[r²SCAN] Cu2MnGeTe2S2 [C2]: electron density of states mass = 0.29 m_e, effective density of conduction states at 300 K = 4e+18 per cm³, distance to the next conduction band of its spin = 0.78 eV, hole mass = 1.2 m_e, hole density of states mass = 2.1 m_e, effective density of valence states at 300 K = 7.7e+19 per cm³